We ran r2SCAN+rVV10 on Ta(110) with a CaZrO3(001) overlayer (remark: this method missed its lab check) and found that its film k-value (static, out-of-plane) is 28.6.
We ran r2SCAN+rVV10 on FeCo(110) with a trigonal Si3N4(10-10) overlayer (remark: this method missed its lab check) and found that its film k-value (static, out-of-plane) is 7.84.
When Mo(110) with an AlN(10-10) overlayer is calculated with r2SCAN+rVV10 (remark: this method missed its lab check), the film k-value (static, out-of-plane) is 7.88.
When Ia-3 La2O3(110) on Im-3m W(110) is calculated with r2SCAN+rVV10 (remark: carriers leaked into the film; this method missed its lab check), the film k-value (static, out-of-plane) is 16.9.
When Fe(111) with a CaF2(111) overlayer is calculated with r2SCAN+rVV10 (remark: this method missed its lab check), the film k-value (static, out-of-plane) is 6.91.
When Cu(100) with a SiO2(001) (I-42d) overlayer is calculated with r2SCAN+rVV10 (remark: this method missed its lab check), the film k-value (static, out-of-plane) is 4.04.
We ran r2SCAN+rVV10 on P4/nmm LaOF(001) on Fm-3m TaN(100) (remark: this method missed its lab check) and found that its film k-value (static, out-of-plane) is 10.7.
We ran r2SCAN+rVV10 on Al(110) with a CaF2(110) overlayer (remark: this method missed its lab check) and found that its film k-value (static, out-of-plane) is 6.96.
When I-42m Zr3GeO8(001) on Fm-3m Cu(100) is calculated with r2SCAN+rVV10 (remark: this method missed its lab check), the film k-value (static, out-of-plane) is 15.7.
We ran r2SCAN+rVV10 on C2/m Al2O3(100) on P42/mnm RuO2(101) (remark: this method missed its lab check) and found that its film k-value (static, out-of-plane) is 8.12.
When Al(100) with a SiO2(100) (I-42d) overlayer is calculated with r2SCAN+rVV10 (remark: this method missed its lab check), the film k-value (static, out-of-plane) is 3.77.
When Ni(110) with a LaScO3(001) overlayer is calculated with r2SCAN+rVV10 (remark: this method missed its lab check), the film k-value (static, out-of-plane) is 29.6.
We ran r2SCAN+rVV10 on Ta(110) with a trigonal GeO2(10-10) overlayer (remark: this method missed its lab check) and found that its film k-value (static, out-of-plane) is 6.49.
We ran r2SCAN+rVV10 on Pd(100) with a MgO(100) overlayer (remark: this method missed its lab check) and found that its film k-value (static, out-of-plane) is 9.80.
We ran r2SCAN+rVV10 on Ag(110) with a Lu2O3(110) overlayer (remark: this method missed its lab check) and found that its film k-value (static, out-of-plane) is 12.4.
When Ti(0001) with an YOF(01-12) overlayer is calculated with r2SCAN+rVV10 (remark: this method missed its lab check), the film k-value (static, out-of-plane) is 12.1.
We ran r2SCAN+rVV10 on monolayer MoTe2 with a LaOF(101) overlayer (remark: this method missed its lab check) and found that its film k-value (static, out-of-plane) is 13.6.
When Fe(100) with a LaOF(001) overlayer is calculated with r2SCAN+rVV10 (remark: this method missed its lab check), the film k-value (static, out-of-plane) is 10.7.
When Fm-3m CaF2(110) on P63mc MoN(10-10) is calculated with r2SCAN+rVV10 (remark: this method missed its lab check), the film k-value (static, out-of-plane) is 7.05.
We ran r2SCAN+rVV10 on 4H-SiC(0001) with a SiO2 overlayer (remark: not checked against measurements) and found that its film k-value (static, out-of-plane) is 3.93.
When Nb(110) with a MgAl2O4(110) overlayer is calculated with r2SCAN+rVV10 (remark: this method missed its lab check), the film k-value (static, out-of-plane) is 7.92.
We ran r2SCAN+rVV10 on Pt(110) with a SrF2(110) overlayer (remark: this method missed its lab check) and found that its film k-value (static, out-of-plane) is 6.41.
When monolayer WS2 with a Ca(OH)2(0001) overlayer is calculated with r2SCAN+rVV10 (remark: this method missed its lab check), the film k-value (static, out-of-plane) is 4.32.
When monolayer SnS2 with a cubic ZrO2(111) overlayer is calculated with r2SCAN+rVV10 (remark: it rests on a soft mode; this method missed its lab check), the film k-value (static, out-of-plane) is 37.4.